## (100)-oriented Hf8Si surface [I4/mmm], 18.6 Å thick film
DFT (r2SCAN) results
density of states within about 0.2 eV of the Fermi level: 0.895 states/eV per atom

## (100)-oriented Cu2BaP2 surface [P4/nmm], 8.5 Å thick film
PBEsol+D3(BJ) results
density of states within about 0.2 eV of the Fermi level: 0.444 states/eV per atom

## (110)-oriented AlPtY2 surface [P4/mmm], 10.0 Å thick film
SG4 results
density of states within about 0.2 eV of the Fermi level: 0.617 states/eV per atom

## (001)-oriented BiLa2Te surface [I4_1/amd], 9.7 Å thick film
r2SCAN+SOC results
remark: doubtful
density of states within about 0.2 eV of the Fermi level: 0.426 states/eV per atom

## (100)-oriented AuNb8 surface [I4/mmm], 4.8 Å thick film
DFT (PBEsol) results
density of states within about 0.2 eV of the Fermi level: 0.895 states/eV per atom

## (110)-oriented Zn2NbMg surface [P4/mmm], 8.3 Å thick film
DFT (r2SCAN) results
remark: doubtful
density of states within about 0.2 eV of the Fermi level: 0.504 states/eV per atom

## (110)-oriented B2 AlY surface, 7.6 Å thick film
HSEsol results
density of states within about 0.2 eV of the Fermi level: 0.642 states/eV per atom

## Ti2ZnGe3 [Amm2], (010) surface, 5.5 Å film
AM05 results
remark: doubtful: the cells may differ in a second way, such as a distortion that only some of them made, so their differences needn't come from the stated change
density of states within about 0.2 eV of the Fermi level: 1.046 states/eV per atom

## SrNiSi2 [R-3m]
DFT (r2SCAN) results
density of states within about 0.2 eV of the Fermi level: 0.295 states/eV per atom
mean Fermi velocity: 6.594 10⁵ m/s

## (001)-oriented NaCl-type neptunium monosulfide surface, 13.5 Å thick film
DFT (PBEsol) results
density of states within about 0.2 eV of the Fermi level: 3.292 states/eV per atom
spin polarisation near the Fermi level: 84.78 %
largest spin moment on one atom: 3.432 μB

## (001)-oriented Pt2Ta surface [I4/mmm], 8.4 Å thick film
HSEsol results
density of states within about 0.2 eV of the Fermi level: 0.659 states/eV per atom

## (10-11)-oriented Al6AuLa2Ge4 surface [R-3m], 11.0 Å thick film
DFT (r2SCAN) results
remark: doubtful
density of states within about 0.2 eV of the Fermi level: 0.336 states/eV per atom

## YSc2Pd4Zn [R-3m], (11-20) surface, 4.6 Å film
hybrid DFT (HSE06) results
density of states within about 0.2 eV of the Fermi level: 0.525 states/eV per atom

## (101)-oriented AuIr2Si2 surface [I4/mmm], 10.4 Å thick film
HISS+SOC results
density of states within about 0.2 eV of the Fermi level: 0.205 states/eV per atom

## IrPdZnSn [I-4m2]
DFT (LDA) results
density of states within about 0.2 eV of the Fermi level: 0.353 states/eV per atom
mean Fermi velocity: 6.983 10⁵ m/s

## NbAu4Ag [P4/mmm], (110) surface, 6.1 Å film
r2SCAN+SOC results
density of states within about 0.2 eV of the Fermi level: 0.601 states/eV per atom